Al1 As1 In1 Sb1 (No. 160) by HSE → theoretical smallest direct gap 0.737 eV
zinc telluride (No. 186) by DSH → theoretical smallest direct gap 2.592 eV [experiment: ZnTe (F-43m): band gap 2.3 eV (300 K)]